Simulation summary

According to PET-MAD-S 1.6 (machine-learned potential), Ag2AsInS4 (Ama2, orthorhombic) has an atomic volume of 24.4 Å^3/atom. At the PET-OMat-S (machine-learned potential) level, Fe7Ni3PdRh3 (P4mm, tetragonal) shows an atomic volume of 12.3 Å^3/atom. According to PET-OMat-S (machine-learned potential), S2Sc6Zn (P-62m, hexagonal) (P-62m configuration, 0% heteroatomic pairs) has an atomic volume of 19.3 Å^3/atom. According to DFT (r2SCAN), As2CaPd2Sc (P-3m1, trigonal) has an atomic volume of 19.2 Å^3/atom. At the hybrid DFT (HSE06) level, Mo2Nb4Ta3 (P-3m1, trigonal) (external pressure of 6 GPa) shows an atomic volume of 16.8 Å^3/atom. According to DFT (r2SCAN), CuPt5 (P-62m, hexagonal) has an atomic volume of 14.9 Å^3/atom. At the DFT-PBEsol level, PPt5Zn (P4/mmm, tetragonal) shows an atomic volume of 14.8 Å^3/atom. At the DFT (r2SCAN) level, TaNb2N3 (Immm) (at 6 GPa) shows an atomic volume of 10.6 Å^3/atom.